Task: estimate the LDA result for a neutral Pb-on-Sn antisite defect (PbSn) in tetragonal Pb2SnTiO6 [P4mm] (40-atom cell, from the pure elements) (remark: doubtful: it includes the strain energy of another functional's geometry).
Answer: formation energy E_f 2.3 eV